DFT results

* SrNiGe3 (I4mm): r²SCAN reflectivity for light of wavelength 450 nm 53 %, reflectivity for light of wavelength 550 nm 55 %, reflectivity for light of wavelength 633 nm 52 %, reflectivity for light of wavelength 650 nm 52 %
* NiCu₂ (Pnma): r²SCAN reflectivity for light of wavelength 450 nm 58 %, reflectivity for light of wavelength 550 nm 61 %, reflectivity for light of wavelength 633 nm 64 %, reflectivity for light of wavelength 650 nm 64 %